Calculated properties

trigonal SrCaCu$_{2}$As$_{2}$ (space group P$\bar{3}$m1), +0.75% strain applied along the [0001] axis | r2SCAN | mean lateral strain ε$_{lat}$: -0.116 %